Simulation summary

r²SCAN gives orthorhombic La₂ZnSi in Amm2 a mass density of 5.772 g/cm^3, an average distance from each atom to its closest neighbor of 2.872 Å, a unit-cell edge length a of 4.182 Å, a b of 4.474 Å, a lattice parameter c of 11.42 Å and a mean distance d_avg of the 2 nearest atoms from the Zn site of 2.555 Å.
GGA-PBEsol gives tetragonal TaCu₅Al₄ in P4/mmm a mass density of 7.657 g/cm^3, an average distance from each atom to its closest neighbor of 2.552 Å, a unit-cell edge length a of 2.872 Å, a lattice parameter c of 15.95 Å and a Cu-site bond distance averaged over the first neighbor shell of 2.734 Å.
r²SCAN gives tetragonal InGaAlBSb₄ in I4̄ a mass density of 5.386 g/cm^3, an average distance from each atom to its closest neighbor of 2.475 Å, a unit-cell edge length a of 6.039 Å, a lattice parameter c of 11.99 Å and a Sb-site bond distance averaged over the first neighbor shell of 2.330 Å.
r²SCAN predicts that inverse Heusler Fe₂CoSi in F4̄3m (-0.75% biaxial strain parallel to (001)) has a mass density of 7.696 g/cm^3, an average distance from each atom to its closest neighbor of 2.406 Å, a shortest Fe–neighbor distance in the first coordination shell of 2.406 Å, a distance from Fe to its farthest first-shell neighbor of 2.406 Å and an out-of-plane strain ε⊥ for the (001) orientation of 0.987 %.
r²SCAN gives monoclinic KZrAsO₅ in C2/c a mass density of 4.060 g/cm^3, an average distance from each atom to its closest neighbor of 1.873 Å, a unit-cell edge length a of 7.173 Å, a b of 9.436 Å, a lattice parameter c of 7.625 Å and an angle between the a and c axes of the conventional cell of 115.3 degrees.
r²SCAN gives tetragonal AuBiO₄ in I4̄ a mass density of 8.153 g/cm^3, a unit-cell edge length a of 6.225 Å and a lattice parameter c of 4.940 Å.
GGA-PBEsol gives CsKTl2Pb2 in P4mm a mass density of 7.192 g/cm^3, an average distance from each atom to its closest neighbor of 3.351 Å, a unit-cell edge length a of 5.098 Å, a lattice parameter c of 8.842 Å and a mean distance d_avg of the 4 nearest atoms from the Tl site of 3.153 Å.
r²SCAN gives cubic MgZn₃O₄ in P4̄3m a mass density of 5.005 g/cm^3, an average distance from each atom to its closest neighbor of 1.966 Å, a unit-cell edge length a of 4.553 Å and a mean distance d_avg of the 4 nearest atoms from the Zn site of 1.975 Å.
GGA-PBEsol gives CsNdO2 in R-3m a mass density of 6.692 g/cm^3, an average distance from each atom to its closest neighbor of 2.549 Å, a unit-cell edge length a of 3.615 Å, a lattice parameter c of 20.33 Å and a mean distance d_avg of the 3 nearest atoms from the O site of 2.374 Å. Experimentally, CsNdO2 (β-RbScO2 type, P-6m2) has a density of 6.28 g/cm³ (powder).
r²SCAN predicts that tetragonal TiTaNbC₃ in P4mm has a mass density of 9.108 g/cm^3, an average distance from each atom to its closest neighbor of 2.173 Å, a unit-cell edge length a of 3.136 Å, a lattice parameter c of 13.27 Å and a mean distance d_avg of the 6 nearest atoms from the Ti site of 2.200 Å.
r²SCAN predicts that CaF2 in Fm-3m (-0.75% uniaxial strain along [110]) has a mass density of 3.232 g/cm^3, an average distance from each atom to its closest neighbor of 2.347 Å, a shortest Ca–neighbor distance in the first coordination shell of 2.347 Å, a distance from Ca to its farthest first-shell neighbor of 2.359 Å and a ⟨ε⊥⟩ of 0.234 %. Experimentally, unstrained CaF2 (fluorite, Fm-3m) has a density of 3.2 g/cm³ (specific gravity).
r²SCAN gives orthorhombic In₃AlP₂N₂ in Cmm2 a mass density of 5.122 g/cm^3, an average distance from each atom to its closest neighbor of 2.160 Å, a unit-cell edge length a of 7.424 Å, a b of 7.639 Å, a lattice parameter c of 5.275 Å and a mean distance d_avg of the 4 nearest atoms from the N site of 2.175 Å.
r²SCAN gives cubic PdGa in Pm3̄m a mass density of 10.03 g/cm^3, an average distance from each atom to its closest neighbor of 2.666 Å, a unit-cell edge length a of 3.079 Å and a mean distance d_avg of the 8 nearest atoms from the Pd site of 2.666 Å.
r²SCAN gives monoclinic Mg₄S₂SeTe in C2/m a mass density of 3.731 g/cm^3, an average distance from each atom to its closest neighbor of 2.649 Å, a unit-cell edge length a of 12.82 Å, a b of 3.863 Å, a lattice parameter c of 6.718 Å and an angle between the a and c axes of the conventional cell of 100.0 degrees.
r²SCAN predicts that tetragonal Mg₄RhPd in P4/mmm has a mass density of 4.895 g/cm^3, an average distance from each atom to its closest neighbor of 2.698 Å, a unit-cell edge length a of 3.197 Å, a lattice parameter c of 10.17 Å and a mean distance d_avg of the 8 nearest atoms from the Pd site of 2.722 Å.
r²SCAN predicts that rhombohedral Ga₇P₂As₂Sb₃ in R3m has a mass density of 5.143 g/cm^3, an average distance from each atom to its closest neighbor of 2.464 Å, a unit-cell edge length a of 4.109 Å, a lattice parameter c of 70.55 Å and a mean distance d_avg of the 4 nearest atoms from the Ga site of 2.520 Å.
GGA-PBEsol gives tetragonal Ti₇Al in P4/mmm a mass density of 4.571 g/cm^3, an average distance from each atom to its closest neighbor of 2.829 Å, a unit-cell edge length a of 5.819 Å, a lattice parameter c of 3.885 Å and a Ti-site bond distance averaged over the first neighbor shell of 2.927 Å.
r²SCAN predicts that cubic LiZrRuP in F4̄3m has a mass density of 6.779 g/cm^3, an average distance from each atom to its closest neighbor of 2.636 Å, a unit-cell edge length a of 6.087 Å and a mean distance d_avg of the 8 nearest atoms from the P site of 2.636 Å.
r²SCAN gives rhombohedral BeHg₄SSe₄ in R3m a mass density of 7.335 g/cm^3, an average distance from each atom to its closest neighbor of 2.494 Å, a unit-cell edge length a of 4.171 Å, a lattice parameter c of 52.25 Å and a mean distance d_avg of the 4 nearest atoms from the Hg site of 2.624 Å.
r²SCAN predicts that K4TlF5 in I4 has a mass density of 3.903 g/cm^3, a unit-cell edge length a of 8.495 Å and a mean distance d_avg of the 6 nearest atoms from the K site of 2.675 Å.
r²SCAN gives rhombohedral Ca₂LaTaO₆ in R3̄ a mass density of 5.698 g/cm^3, an average distance from each atom to its closest neighbor of 2.105 Å, a unit-cell edge length a of 5.926 Å, a lattice parameter c of 14.26 Å and a mean distance d_avg of the 6 nearest atoms from the Ca site of 2.421 Å.
r²SCAN predicts that cubic Be₄Se₃O in P4̄3m (+2% uniaxial strain parallel to [110]) has a mass density of 4.199 g/cm^3, an average distance from each atom to its closest neighbor of 1.949 Å, a shortest Se–neighbor distance in the first coordination shell of 2.213 Å, a distance from Se to its farthest first-shell neighbor of 2.237 Å and a ⟨ε⊥⟩ of -0.401 %.
r²SCAN gives hexagonal Cu₆ZnGe in P6̄m2 a mass density of 8.909 g/cm^3, an average distance from each atom to its closest neighbor of 2.564 Å, a unit-cell edge length a of 5.165 Å, a lattice parameter c of 4.189 Å and a mean distance d_avg of the 12 nearest atoms from the Zn site of 2.579 Å.
r²SCAN predicts that Ca6AgAuIn4 in I4/mmm has a mass density of 5.171 g/cm^3, an average distance from each atom to its closest neighbor of 3.238 Å, a unit-cell edge length a of 5.330 Å, a lattice parameter c of 22.71 Å, an average nearest-neighbor distance around Ag (CN = 8) of 3.192 Å and an average nearest-neighbor distance around Au (CN = 8) of 3.192 Å.